DFT results

transition-state theory on rev-vdW-DF2//r2SCAN+rVV10 predicts that the reaction MoF6 → MoF5* + F* at a full inhibitor layer of acetic acid (bound by AcOH + OH* → C2H3O2* + H2O; 3.4 per nm²) on amorphous SiO$_2$ with 4.1×10¹⁴ OH/cm² (cell footprint 1.45 nm², gas pressure set to 10 Pa) (remark: not checked against measurements; an unconfirmed saddle; one patch of a glass that a learned potential made; the product can fall back, so it assumes a further step that takes 1 s; the slab has a lower form; with estimated vibrations) has a log10 of the net rate per site in s⁻¹ at 250 °C, for this reaction in the absence of competing ones of -15.3, a log10 of the net rate per site in s⁻¹ at 400 °C, for this reaction in the absence of competing ones of -15.2 and a log10 of the net rate per site in s⁻¹ at 550 °C, for this reaction in the absence of competing ones of -15.1.
r2SCAN predicts that an In atom (with a share of the trapped electrons; neighbours O at 2.14, 2.18 and 2.28 Å; nearest metal Zn at 2.88 Å; 1.65 Å from the defect) at an O vacancy (charge 0; the missing O was bonded to 1 In and 3 Zn; nearest metals In at 1.7 Å, Zn at 2.0 Å, Zn at 2.3 Å, Zn at 2.5 Å and Zn at 3.4 Å) in a-In–Ga–Zn–O with cation ratio In:Ga:Zn = 3:1:2 (remark: a learned potential made the glass; it may ionize in a larger cell) has a Δn$_s$ in the atomic sphere relative to the same atom without the defect of 0.19.
r2SCAN on r2SCAN+rVV10 geometries gives Gd-for-Hf substitution at the (100)-plane 180° ferroelectric domain wall in o-phase (Pca2_1) HfO$_2$ (tetragonal motif maintained across the boundary, polar layers not offset, defect with charge -1 at (0, 0, 0) in the paraelectric parent cell, 51 Å² of boundary per defect) (remark: not checked against measurements; the fixed cell favours places midway through a step; uncorrected for its images' field, which can attract the wall) a trapping energy of the defect at the domain wall, positive if attractive of 0.102 eV.
rev-vdW-DF2 gives bulk solid Sn$_2$F$_4$ (molecules joined by long bonds, space group C2/c, 4 formula units per primitive cell) a ρ$_{calc}$ of 4.849 g cm⁻³, a length of the unique-axis lattice vector of 4.932 Å and a Γ-point frequency of the lowest optical branch of 35 1/cm.
CCSD(T)//ωB97X-D3(BJ) predicts that the gas-phase dissociation InH2(NHMe) → InH(NHMe) + H (remark: not checked against measurements) has a bond dissociation energy at 0 K of 3.07 eV.
r2SCAN-D4//ωB97X-D3(BJ) predicts that the reactant complex of the gas-phase abstraction Pt(CH3)3Cp + H → Pt(CH2)(CH3)2Cp + H2 (doublet spin state) (remark: not checked against measurements) has a relative enthalpy ΔH at 298 K (isolated reactants taken as zero) of -0.4 kJ/mol.
r2SCAN+rVV10//rev-vdW-DF2 predicts that the reaction Co(EtCp)* → Co* + (EtCp)* on Si-terminated CoSi2(111) (remark: the same calculation in rev-vdW-DF2 missed its lab check; no saddle was found on the path) has a barrier along the proposed path, relative to the adsorbed reactant of 1.51 eV.
rev-vdW-DF2 gives the reaction HCN* → CH* + N* on Ru(0001) precovered with 9.8 CH per nm² (1.02 nm² cell) (remark: this method missed its lab check on clean surfaces' barriers) a reaction barrier measured from the adsorbed reactant of 0.80 eV, a reverse barrier height, E$_b$,rev, from products at infinite separation on the surface of 1.47 eV and a transition-state destabilisation relative to the clean surface, both energies referenced to the gas (positive = less stable) of 0.80 eV.